First-principles data

[r2SCAN+D4] LiCd₂Cl₅ (No. 156) (remark: without LO-TO splitting): highest-frequency Γ mode without LO–TO splitting = 461 cm-1
[HSE06 hybrid DFT] GaS (No. 58): calculated E_gap = 2.6 eV [expt.: GaS (P63/mmc): band gap = 2.5 eV]
[r2SCAN meta-GGA] FeAsSe (No. 14), temperature: 300: phonon thermal conductivity κph in the direction where it is highest, from the Boltzmann equation with r2SCAN at 300 K = 26.42 W/m·K, κ_lat along the lowest-conductivity axis (T = 300 K, BTE, r²SCAN) = 23.45 W/m·K, max-to-min anisotropy ratio of the phonon thermal conductivity at 300 K from r²SCAN BTE calculations = 1.13, isotopically pure average lattice thermal conductivity at 300 K (r2SCAN, BTE) = 26.60 W/m·K, mean relative spectral width of the phonon modes at 300 K from Boltzmann transport theory at the r²SCAN level = 0.2 %, wave-like tunneling fraction of the lattice thermal conductivity at 300 K from the Boltzmann transport equation with r2SCAN = 1 %
[r2SCAN meta-GGA] YPtAl (No. 189): width of the spectral range with hyperbolic behavior = 0.00 eV, chroma √(a*² + b*²) = 4, CIELAB L* = 75, a* (CIE 1976 L*a*b*) = -3, CIELAB b* = 2, plasma energy (minimum over polarisation directions) = 2.92 eV